Calculated properties

Task: estimate the r²SCAN result for a freestanding nanowire (growth direction [110], diameter 1.34 nm) of cubic NiSi2 (nickel disilicide) in Fm-3m (41 atoms per repeat, as Ni14Si27, 300 K, current along the wire, by projection on atomic spheres).
Answer: share of the ballistic conductance (on the undercoordinated atoms) 77.0 %